Bi<sub>2</sub>Na<sub>3</sub>SbSe<sub>6</sub> in No. 12
functional: DD-r2SCANH with spin-orbit coupling
difference between the lowest direct and fundamental band gaps (E<sub>dir</sub> − E<sub>g</sub>) in DD-r2SCANH: 0.07 eV

magnesium germanium nitride (MgGeN<sub>2</sub>) in No. 122
functional: r²SCAN
volume per atom: 11.7 Å3/atom

Cs-Pd-Sn compound Cs<sub>3</sub>Pd<sub>4</sub>Sn<sub>2</sub> in No. 174
functional: r2SCAN+rVV10
theoretical energy gap: 0.00 eV

α-Fe2O3 in R-3c
functional: r2SCANh
formation enthalpy: -1.83 eV per atom
experimental value: formation enthalpy = -1.7 eV/atom (α, haematite, corundum type, 298 K)

Mn-Fe-Ni-Bi compound Mn<sub>3</sub>FeNiBi<sub>2</sub> in No. 46
functional: r²SCAN
net magnetization: 2.16 μB per atom

Y5GaTe4 in I4/m
functional: r2SCAN+rVV10
bulk elastic modulus: 64 GPa

KCu<sub>2</sub>Sb (potassium copper antimonide) in No. 164, (0001) slab
functional: r2SCAN+rVV10
electron work function: 2.64 eV

potassium bismuthate (KBiO<sub>3</sub>) in No. 148
functional: r²SCAN
shear modulus of elasticity: 27 GPa
modulus of elasticity: 70 GPa

Ge<sub>2</sub>TeBr<sub>2</sub> in No. 166
functional: rev-vdW-DF2
net magnetization: 0.00 μB per atom

CdCu<sub>2</sub>Ge<sub>3</sub>S<sub>8</sub> in No. 5, (11-1) slab
functional: r²SCAN
remark: perhaps lowered by a distortion
surface energy σ: 0.38 J m-2

Lu3Ni25 in P3m1, (0001) surface
functional: r²SCAN
surface energy σ: 2.04 J m-2

Li<sub>5</sub>SbTe in No. 123
functional: r2SCAN+rVV10
bulk elastic modulus: 31 GPa

Rb<sub>2</sub>Mg<sub>7</sub>Te<sub>8</sub> (rubidium magnesium telluride) in No. 115
functional: r2SCAN+rVV10, with faces that a learned potential relaxed and DFT didn't
formation energy of a 5 nm nanoparticle from MLIP-relaxed slabs (no DFT relaxation): -0.949 eV per atom

SrCu2Al2 in I4/mmm
functional: r²SCAN
calculated density: 4.67 g/cm^3
decomposition energy ΔE<sub>d</sub> (compound minus competing phases): 69 meV atom⁻¹
cohesion energy: 3.60 eV per atom
N(E<sub>F</sub>): 0.49 per eV per atom

SnGa<sub>2</sub>MgNa<sub>4</sub>O<sub>8</sub> in No. 10
functional: r2SCAN+rVV10
shear modulus of elasticity: 81 GPa
modulus of elasticity: 199 GPa

GaInAg<sub>15</sub>P<sub>15</sub>N<sub>32</sub> in No. 82
functional: r2SCANh
formation enthalpy: -0.18 eV per atom

BeGa<sub>2</sub>Se<sub>4</sub> (beryllium gallium selenide) in No. 121
functional: r2SCAN+rVV10
volume per atom: 22.2 Å3/atom

BaV2WO6 in Amm2
functional: r²SCAN
formation enthalpy: -2.69 eV per atom

UBaSiO<sub>6</sub> in No. 84
functional: r²SCAN
bulk elastic modulus: 73 GPa

Zr-Co-Zn compound ZrCo<sub>4</sub>Zn in No. 216
functional: r²SCAN
volume per atom: 13.0 Å3/atom

Li5MgNbN4 in Pmmn
functional: r²SCAN
calculated density: 3.02 g/cm^3
decomposition energy ΔE<sub>d</sub> (compound minus competing phases): -9 meV atom⁻¹
cohesion energy: 4.16 eV per atom

PdTiCl<sub>6</sub> (palladium titanium chloride) in No. 24
functional: r²SCAN
formation enthalpy: -1.38 eV per atom

Sr<sub>7</sub>Ag<sub>24</sub>AuF<sub>48</sub> (strontium silver gold fluoride) in No. 35
functional: r²SCAN
calculated density: 5.29 g/cm^3
decomposition energy ΔE<sub>d</sub> (compound minus competing phases): 72 meV atom⁻¹
cohesion energy: 3.55 eV per atom

Nd<sub>7</sub>ThRu<sub>8</sub>O<sub>24</sub> (neodymium thorium ruthenium oxide) in No. 6
functional: r²SCAN
remark: 4f moments left out; the magnetic order is undecided
net magnetization: 0.17 μB per atom